{"formula": "cerium-doped tetragonal-phase HfO2 (P42/nmc), doping level 6.25% of cation sites", "case": "epitaxial constraint: polar phase (111), biaxial strain -3%, orientation of lowest energy for this phase, 1 SQS, Hf30Ce2O64", "xc": "HSE06 on r2SCAN+rVV10 geometries", "remark": "not checked against measurements; the tetragonal cell is distorted, and is tetragonal only on average", "calculated bandgap (counting any defect levels) [eV]": 4.0}
{"formula": "Sr2TiO4:La,Na (RP structure, 2 La_Sr and 2 Na_Sr per 4 f.u.)", "case": "lowest arrangement found, stress-free, space group Cmm2", "xc": "HSE06 on r2SCAN+rVV10 geometries", "remark": "not checked against measurements", "calculated bandgap [eV]": 3.7}
{"formula": "antipolar o-Hf0.5Zr0.5O2 (Pbca)", "case": "epitaxial constraint: polar phase (001), biaxial strain -2%, orientation of lowest energy for this phase, 1 SQS, Hf16Zr16O64", "xc": "HSE06 on r2SCAN+rVV10 geometries", "remark": "not checked against measurements", "calculated bandgap [eV]": 5.6}
{"formula": "polar orthorhombic (Pca21) ZrO2 with La on 6.25% of the cation sites and compensating vacancies on 1.56% of the O sites", "case": "fully relaxed at zero stress, one Zr30La2O63 special quasirandom structure, uniform switching path that exchanges the polar and spacer layers", "xc": "HSE06 on r2SCAN+rVV10 geometries", "calculated bandgap (at the transition state) [eV]": 5.1}
{"formula": "layered hexagonal (held flat) AlN with Mg on 25% of the cation sites and Ta on 12.5% of the cation sites", "case": "clamped to the wurtzite phase's (0001) plane at -1% biaxial strain, one quasi-random Al30Mg12Ta6N48 cell", "xc": "DFT (r2SCAN)", "remark": "the same calculation in HSE06 missed its lab check", "calculated bandgap (counting any defect levels) [eV]": 1.0}
{"formula": "yttrium-doped tetragonal Hf0.5Zr0.5O2 (space group P42/nmc) with Y on 6.25% of its cation sites and compensating vacancies on 1.56% of its O sites", "case": "epitaxial constraint: polar phase (001), biaxial strain +2%, orientation of lowest energy for this phase, 1 SQS, Hf15Zr15Y2O63", "xc": "HSE06 on r2SCAN+rVV10 geometries", "remark": "not checked against measurements; the tetragonal cell is distorted, and is tetragonal only on average", "calculated bandgap (counting any defect levels) [eV]": 5.7}
{"formula": "polar orthorhombic (Pca21) ZrO2 with Mn on 9.38% of the cation sites and compensating vacancies on 4.69% of the O sites", "case": "σ = 0, Zr29Mn3O61 SQS (one configuration), homogeneous P reversal through P4_2/nmc", "xc": "HSE06 on r2SCAN+rVV10 geometries", "remark": "a more distorted form of the stress-free polar phase is lower; an electronic state is unsure; the tetragonal structure is no minimum here, so the path may pass by others", "calculated bandgap (at the transition state) [eV]": 3.3}
{"formula": "polar o-Hf0.5Zr0.5O2 with 6.25% of the cations replaced by Ce", "case": "epitaxial constraint: polar phase (111), biaxial strain +3%, orientation of lowest energy for this phase, 1 SQS, Hf15Zr15Ce2O64", "xc": "DFT (LDA)", "remark": "not checked against measurements", "calculated bandgap (counting any defect levels) [eV]": 2.1}
{"formula": "magnesium-doped Hf0.5Zr0.5O2, monoclinic P21/c polymorph, 3.12% cation-site substitution, 1.56% of O sites vacant as compensation", "case": "epitaxial constraint: polar phase (111), biaxial strain -2%, orientation of lowest energy for this phase, 1 SQS, Zr16Hf15MgO63", "xc": "HSE06 on r2SCAN+rVV10 geometries", "remark": "not checked against measurements; the monoclinic phase is strongly distorted", "calculated bandgap (counting any defect levels) [eV]": 5.5}
{"formula": "180°-twisted HfSe2 bilayer with AbC AcB stacking", "case": "biaxial strain ε = -2%, site order: bottom to top, uppercase = anion", "xc": "optB86b-vdW", "remark": "not checked against measurements; rough, as the gap is nearly or fully closed", "calculated bandgap [eV]": 0.1}
{"formula": "wurtzite GaN with Zn on 12.5% of the cation sites and Mo on 4.17% of the cation sites", "case": "stress-free, one quasi-random Ga40Zn6Mo2N48 cell", "xc": "DFT (LDA)", "remark": "the same calculation in HSE06 missed its lab check", "calculated bandgap (counting any defect levels) [eV]": 0.5}
{"formula": "wurtzite Al0.75Sc0.25N with 8.33% Ca and 8.33% Ti on the cation sublattice", "case": "fully relaxed, single Al28Sc12Ti4Ca4N48 SQS", "xc": "hybrid DFT (HSE06)", "remark": "this method missed its lab check", "calculated bandgap (counting any defect levels) [eV]": 2.9}
{"formula": "van der Waals stack of 5 WSe2 sheets in the order AbA, BcB, AbA, CaC, AbA", "case": "bottom-up stacking notation, uppercase anions", "xc": "HSE06 on r2SCAN+rVV10 geometries", "remark": "not checked against measurements", "calculated bandgap [eV]": 1.6}
{"formula": "anatase TiO2 with 2 Y for Ti and 1 W for Ti in 8 formula units", "case": "lowest arrangement found, stress-free, space group P1", "xc": "DD-PBE0 on r2SCAN+rVV10 geometries", "remark": "not checked against measurements; the anatase cell is partly reconstructed", "calculated bandgap [eV]": 4.1}
{"formula": "tetragonal (P42/nmc) HfO2 with In on 6.25% of the cation sites and compensating vacancies on 1.56% of the O sites", "case": "clamped to the polar phase's (111) plane at 0% biaxial strain, in its own lowest orientation, one quasi-random Hf30In2O63 cell", "xc": "DFT (r2SCAN)", "remark": "not checked against measurements; the tetragonal cell is distorted, and is tetragonal only on average", "calculated bandgap (counting any defect levels) [eV]": 4.1}
{"formula": "wurtzite GaN alloyed with Sc at 25% of the cation sites", "case": "(0001) film, ε_xx = ε_yy = 0%, single SQS cell (Ga36Sc12N48), lowest unconstrained switching pathway found, 48 f.u. switched", "xc": "HSE06 on r2SCAN+rVV10 geometries", "calculated bandgap (at the transition state) [eV]": 3.4}
{"formula": "(In, Ta) co-doped monoclinic ZrO2 (P21/c) with 6.25% In and 6.25% Ta on the cation sites", "case": "fully relaxed, single Zr28In2Ta2O64 SQS", "xc": "HSE06 on r2SCAN+rVV10 geometries", "remark": "not checked against measurements", "calculated bandgap (counting any defect levels) [eV]": 5.1}
{"formula": "MgO in the rock-salt structure with Be occupying 2 of the 16 Mg sites in the cell", "case": "one quasirandom P1 structure, (111) film strained to match the NbN lattice in plane", "xc": "HSE06 on r2SCAN+rVV10 geometries", "remark": "not checked against measurements", "calculated bandgap [eV]": 5.4}
{"formula": "layered hexagonal (held flat) GaN with Be on 4.17% of the cation sites and O on 4.17% of the anion sites", "case": "stress-free, one quasi-random Ga46Be2N46O2 cell", "xc": "r2SCAN+rVV10", "remark": "the same calculation in HSE06 missed its lab check", "calculated bandgap (counting any defect levels) [eV]": 1.9}
{"formula": "perovskite-structured BaTiO3", "case": "epitaxial (111) film, -2% in-plane biaxial strain, R3m symmetry", "xc": "DD-PBE0 on r2SCAN+rVV10 geometries", "remark": "not checked against measurements", "calculated bandgap [eV]": 3.6}
{"formula": "lanthanum- and gallium-doped Pca2_1 ZrO2 with the two dopants on 3.12% and 3.12% of the cation sites respectively and 1.56% of the O sites vacant for charge compensation", "case": "fully relaxed, single Zr30LaGaO63 SQS", "xc": "r2SCAN+rVV10", "remark": "not checked against measurements", "calculated bandgap (counting any defect levels) [eV]": 3.9}
{"formula": "polar o-HfO2 with 6.25% of the cations replaced by Si", "case": "epitaxial constraint: polar phase (001), biaxial strain -2%, orientation of lowest energy for this phase, 1 SQS, Hf30Si2O64", "xc": "r2SCAN+rVV10", "remark": "not checked against measurements", "calculated bandgap (counting any defect levels) [eV]": 4.8}
{"formula": "wurtzite AlN with Er on 50% of the cation sites", "case": "stress-free, one quasi-random Al24Er24N48 cell, lowest unconstrained path found for polarization reversal in 48 formula units", "xc": "HSE06 on r2SCAN+rVV10 geometries", "remark": "4f levels left out", "calculated bandgap (at the transition state) [eV]": 3.2}
{"formula": "wurtzite AlN with Ca on 16.7% of the cation sites and Hf on 16.7% of the cation sites", "case": "(0001) film at -1% biaxial strain, one quasi-random Al32Ca8Hf8N48 cell", "xc": "HSE06 on r2SCAN+rVV10 geometries", "remark": "this method missed its lab check", "calculated bandgap (counting any defect levels) [eV]": 3.0}